formula  space group  system  method  result
CsAsO2  Pbcm  element: As  r²SCAN  main component Vzz of the arsenic EFG tensor -32.08 10²¹ V/m²; As quadrupolar asymmetry parameter ηQ 0.24; CQ(⁷⁵As) 241.2 MHz; ⁷⁵As NQR frequency 121.7 MHz
orthorhombic rubidium metaarsenite (RbAsO₂)  Pbcm  -  r2SCAN+rVV10  main component Vzz of the arsenic EFG tensor -31.97 10²¹ V/m²; As quadrupolar asymmetry parameter ηQ 0.28; ⁷⁵As NQR frequency 121.7 MHz; CQ(⁷⁵As) 240.4 MHz
monoclinic As₂O₂Cl₆  P2₁/c  -  r2SCAN+rVV10  main component Vzz of the arsenic EFG tensor -5.91 10²¹ V/m²; As quadrupolar asymmetry parameter ηQ 0.15; ⁷⁵As NQR frequency 22.3 MHz; CQ(⁷⁵As) 44.4 MHz
RbAlAs2  P42/mnm  -  r2SCAN+rVV10  main component Vzz of the arsenic EFG tensor 27.22 10²¹ V/m²; As quadrupolar asymmetry parameter ηQ 0.25; ⁷⁵As NQR frequency 103.4 MHz; CQ(⁷⁵As) 204.66 MHz
trigonal As₂O₃Te₂Cl₈  P3̄  -  r2SCAN+rVV10  main component Vzz of the arsenic EFG tensor -29.52 10²¹ V/m²; As quadrupolar asymmetry parameter ηQ 0.00; ⁷⁵As NQR frequency 111.0 MHz; CQ(⁷⁵As) 222.0 MHz
tetragonal tin arsenide (SnAs)  I4mm  element: As  r2SCAN+rVV10  main component Vzz of the arsenic EFG tensor -5.78 10²¹ V/m²; As quadrupolar asymmetry parameter ηQ 0.00; CQ(⁷⁵As) 43.5 MHz; ⁷⁵As NQR frequency 21.7 MHz